Calculated properties

formula, symmetry, case, theory, substitution energy [eV]
MgMo3S4, P-1, "Ca substituting for Mg, 1 in 4", r2SCAN+D3(BJ), -1.29